Simulation summary

When cubic cadmium sulphide [F-43m] (under 4 GPa) is calculated with GW (G0W0 from PBE), the calculated bandgap is 2.08 eV. Measurements on CdS (cubic, F-43m) at ambient pressure find a band gap of 2.5 eV (298 K).